Calculated properties

HSE06 on r2SCAN geometries gives a Zn atom (bonded to 5 O; to 4 O without the defect; 3.06 Å from the defect) at interstitial H (charge -1; as H on metal; nearest metals Ga at 1.6 Å, In at 1.9 Å, Ga at 2.7 Å, Zn at 3.1 Å and Ga at 3.2 Å) in In-Ga-Zn oxide (amorphous, 2:2:1 metal atomic ratio) (remark: such values missed their lab check; a learned potential made the glass; usually not the lowest form at this charge) a quadrupole coupling C_Q of ⁶⁷Zn of 23.0 MHz.
r2SCAN+rVV10 predicts that one Cu adatom on freestanding monolayer h-BN with a ring vacancy of six atoms (in its adsorbed configuration) (remark: this method missed its lab check) has a distance from the sheet's mid-plane of 0.01 Å.
r2SCAN with HSE06 band edges predicts that the Si_O defect in baddeleyite-type hafnium(IV) oxide (Wyckoff position 4e, coordinated by 3 Hf and 1 O at 2.19 Å on average, chemical potentials chosen to minimize the formation energy, μ_Si = 0 eV and μ_O = -4.85 eV referenced to the elements) (remark: an unsure finite-size correction; not checked against measurements) has a formation energy with Fermi level at valence band top (charge +6) of -14.34 eV, a formation energy with Fermi level at valence band top (charge +5) of -11.01 eV, a formation energy with Fermi level at valence band top (charge +4) of -9.32 eV and a formation energy with Fermi level in mid gap of 2.05 eV.
ωB97M-V/SMD//B3LYP-D4 gives the third TS of aqueous Si–N bond scission by HF in Si(NH2)3-N(SiH3)2 (a molecular model of silicon nitride) (3 further explicit waters, etchant at 1 mol/L, associative path; at this point: Si-O forms) a Si-N Wiberg bond order (bond to the leaving group) of 0.66, an intrinsic atomic orbital charge on the central Si of 1.77 e, an intrinsic atomic orbital charge on the leaving N of -1.34 e and a Si-O Wiberg bond order (forming bond) of 0.11.
HSE06-D3(BJ)//r2SCAN+rVV10 with a CCSD(T) cluster correction predicts that the etch step (*Si)2(*SiCl)Si• + CH3Cl(g) → (*Si)2(*SiCl)SiCl + CH3(g) (the dangling bond taking Cl from CH3Cl) on Si(100)-(2×1) passivated with one Cl per dimer atom (two per dimer) (surface unit cell of 1.18 nm²) (remark: this method missed its lab check on barriers; semilocal DFT tends to lower or remove radicals' barriers) has an activation barrier (from the adsorbed state) of 0.51 eV, a transition-state energy (relative to the separated reactants) of 0.24 eV, a reverse barrier (from the adsorbed products) of 0.84 eV and an overall barrier (largest rise from any state to a later one, desorption included) of 0.51 eV.
ωB97M-V without VV10//ωB97X-D3(BJ) predicts that gaseous Ti(tBu)Cl3 (name: (tert-butyl)trichlorotitanium) has a dipole moment of 3.00 D.
HSE predicts that the Ta_i defect in α-diarsenic tritelluride [C2/m] (remark: this charge state isn't settled) has a distance from the Ta atom to its nearest neighbour, Te (charge +5) of 2.61 Å, a distance from the Ta atom to its nearest neighbour, Te (charge +3) of 2.54 Å and a distance from the Ta atom to its nearest neighbour, As (charge 0) of 2.66 Å.
r2SCAN+rVV10 gives tetragonal (P42/nmc) Hf0.5Zr0.5O2 with Ga on 6.25% of the cation sites and compensating vacancies on 1.56% of the O sites (clamped to the polar phase's (001) plane at -2% biaxial strain, in its own lowest orientation, one quasi-random Hf15Zr15Ga2O63 cell) (remark: the tetragonal cell is distorted, and is tetragonal only on average) an effective coordination number of Ga of 4.0, a mean bond length of Ga of 1.868 Å, an effective coordination number of Hf of 6.4, a mean bond length of Hf of 2.116 Å, an effective coordination number of Zr of 6.4 and a mean bond length of Zr of 2.134 Å.
transition-state theory on optB88-vdW//r2SCAN+rVV10 gives the reaction Ru(EtCp)2 → C14H17Ru* + H* (by C-H scission, on the surface's metal atoms; Ru(EtCp)2 = bis(ethylcyclopentadienyl)ruthenium) at a full inhibitor layer of butanal (bound by butanal → C4H7O* + ½ H2; 5.6 per nm²), less one molecule per cell, on TiN(100) (clean surface) (supercell area 1.78 nm², p_gas = 10 Pa) (remark: not checked against measurements; a higher saddle may lie on the way; an unconfirmed saddle; with estimated vibrations) a Arrhenius activation energy of the reaction from the adsorbed state (250 °C) of 2.09 eV, a log10 of the rate constant of the reaction from the adsorbed state in s⁻¹ (250 °C) of -6.6 and a log10 of the reaction probability per collision (250 °C) of -18.2.
vdW-DF2 gives SnCl4 adsorbed on the clean Co(0001) surface (coverage 1.19 per nm², reacted: split into Sn (on Co) and 4 × Cl (on Co), 4 Sn-Cl bonds opened) a shortest bond from adsorbate Sn to surface Co of 2.62 Å.
r2SCAN+rVV10 predicts that the reaction O-GaMe2* + H2O → O-GaMe(OH)* + CH4 (co-reactant's ligand exchange; following O-H* + GaMe3 → O-GaMe2* + CH4; the grafted Ga is bonded to two O of the surface) on a-InGaZnO4 with 6.9 OH/nm² (surface cell area 1.16 nm²) (remark: one patch of a glass that a learned potential made; other bonds change too) has a Bader charge of the reacting Ga atom at the transition state of 1.64 e, a Bader charge of the reacting C atom at the transition state of -0.44 e, a Bader charge of the reacting O atom at the transition state of -1.22 e and a Bader charge of the reacting H atom at the transition state of 0.42 e.
HSE predicts that the Vac_Al-C_Al associate in alpha-aluminum(III) oxide [R-3c] (charge -1, spin 1/2, about C1 symmetry, nucleus: O with 3 Al at 1.87 to 1.94 Å, with the most spin) has a principal ¹⁷O hyperfine value (smallest in size) of 69.4 MHz, a principal ¹⁷O hyperfine value (middle in size) of 69.9 MHz, a principal ¹⁷O hyperfine value (largest in size) of -296 MHz and a core-polarization part of the isotropic ¹⁷O hyperfine coupling of 102 MHz.
r2SCAN+rVV10 predicts that a Si dangling bond (backed by two Si and one O) near the interface of HfO2/SiO2 on Si(001) (0.5 Å into the Si from interface 4, the lower (001) face of Si against SiO2, total charge 0, reaction: among the atoms of Si-H + HF, a step that breaks Si-H, O-H and Hf-F and forms Si-F, Hf-H and H-H) (remark: one path at one site in one model; a more direct path may be much lower; not checked against measurements) has an energy of the transition state relative to the neutral passivated site alone and HF in the gas of 0.92 eV.
r2SCAN-D4//PBE0-D3(BJ) predicts that the gas-phase reaction Ru(EtCp)(dmpd) + NH3 → Ru(EtCp)(NH2) + Hdmpd (dmpd: 2,4-dimethylpentadienyl) (remark: not checked against measurements) has a reaction enthalpy at 298 K of 211.1 kJ/mol.
RPBE ΔSCF on r2SCAN+rVV10 geometries gives a Zr atom (bonded to 4 Cl, and to 4 Rh of the surface) of intact adsorbed ZrCl4 on clean Rh(111) surface (coverage 1.01 × 10¹⁴ cm⁻²) (remark: its lab check passed, but had no case like this; its calibration, in a metal, may not carry over; less sure for a transition metal in a compound) a core-level Zr 3d5/2 binding energy (from the Fermi level, calibrated to one measured line) of 180.18 eV.
LAK on r2SCAN geometries predicts that a Ga atom (bonded to 5 O; 2.89 Å from the defect) at an O vacancy holding two H (charge +2; as one H on metal and a hydroxyl; the missing O was bonded to 3 Ga; nearest metals Ga at 1.8 Å, Ga at 1.8 Å, Ga at 2.6 Å, Ga at 3.1 Å and Ga at 3.5 Å) in amorphous Ga2O3 (remark: such values missed their lab check; a learned potential made the glass) has a quadrupole coupling C_Q of ⁷¹Ga of 17.9 MHz.